First-principles data

| crystal | system | method | remark | wavenumber ν̃ of the lowest of three localised phosphorus vibrations in a static lattice [cm^-1] | P vibrational frequency (second highest of three modes, frozen lattice) [cm^-1] | P vibrational frequency (highest of three modes, frozen lattice) [cm^-1] |
|---|---|---|---|---|---|---|
| subsurface interstitial P under the Si-terminated ZrSi2(021) surface | axes c < a < b, 1.6 P atoms/nm², most stable site up to 2.58 Å deep | rev-vdW-DF2 | a whole plane shifted sideways, so it may depend on the slab's size; metastable, as a structure with a displaced host atom lies over 1 eV lower | 321 | 323 | 410 |